Computed values

Calculations on a neutral O vacancy in Zn3Mn2Ta6O20 (P1) (O-rich) with r²SCAN+U yield an E_f of 5.19 eV.
Calculations on GdCuCd7Zn7Te8Se8 (Cm) with r²SCAN+rVV10 yield an incompressibility of 48 GPa.